Calculated properties

Ge, interstitial oxygen next to gallium on a lattice site (O<sub>i</sub>–Ga<sub>Ge</sub>), at the experimental lattice parameters, charge state -1; r2SCAN meta-GGA (remark: such values missed their lab check; one k-point can split like atoms by about 0.3 eV); Ge 2p initial-state CLS (binding-energy scale, perfect-crystal reference) of one atom at a distance of 1.0 Å from the defect centre -0.77 eV; Ge 2p initial-state CLS (binding-energy scale, perfect-crystal reference) of one atom at a distance of 2.8 Å from the defect centre -0.44 eV; initial-state Ge 2p BE shift vs. the perfect crystal (avg. of 2 atoms, 3.1 Å from defect center) -0.46 eV; initial-state Ge 2p BE shift vs. the perfect crystal (avg. of 2 atoms, 3.3 Å from defect center) -0.52 eV; initial-state Ge 2p BE shift vs. the perfect crystal (avg. of 2 atoms, 3.7 Å from defect center) -0.27 eV; Ge 2p initial-state CLS (binding-energy scale, perfect-crystal reference) of one atom at a distance of 3.8 Å from the defect centre -0.50 eV